We ran HSE06+SOC on CaAgSeF (space group P4/nmm) and found that its intrinsic Seebeck coefficient along the a axis at 900 K is -419 μV K⁻¹ and its intrinsic c-axis thermopower at 900 K is -1160 μV K⁻¹.

We ran DFT-r2SCAN on the 197Au Mössbauer resonance in Ba2Au6Ge (space group P-3m1) and found that its quadrupolar splitting for Au is -1.47 mm/s, its electric field gradient Vzz at Au is -12.6 ×10²¹ V/m² and its asymmetry parameter of the electric field gradient at Au is 0.82.

When the LaZr/amorphous SiO2 interface is calculated with DFT-r2SCAN (remark: a learned potential made the glass), the work of separation with slabs frozen at the interface geometry is 2.027 J m⁻².

We ran DFT-r2SCAN on Ce3Co11B4 (space group P6/mmm) and found that its B local moment is -0.03 μ_B.

We ran DFT-r2SCAN on the 193Ir Mössbauer spectrum of LaMgIr2Ga2 (space group P-3m1) and found that its quadrupolar splitting for Ir is 2.55 mm/s, its electric field gradient Vzz at Ir is 16.5 ×10²¹ V/m² and its asymmetry parameter of the electric field gradient at Ir is 0.00.

When Cu4Mo5O17 (space group P-1) is calculated with r2SCAN+SOC (remark: The undoped crystal's own electrons and holes change the coefficient by 10 μV/K or more up to 10¹⁸ per cm³ at 600 K and up to 10²⁰ at 900 K, and the second set's often at heavier doping and lower temperature too. Those values, of which some even have their sign reversed, hang on the gap, and on giving electrons and holes the same relaxation time. r2SCAN usually makes a gap too narrow. HSE06 gives these bands a gap of 1.65 eV; The holes are so heavy that they may hop rather than move in bands, which the calculation assumes), the intrinsic conductivity per unit relaxation time (σ/τ) at T = 900 K is 0.024 ×10¹⁸ per Ω m s.

We ran r2SCAN+U shifted to the HSE06 gap on CrNbF6 (space group P-1) and found that its direct absorption onset at α = 10 μm⁻¹ is 2.91 eV.

We ran r2SCAN+rVV10 on single-layer BiOCl contacted by Ag(100) and found that its change in vacuum level upon adsorption of the 2D material is 0.018 eV.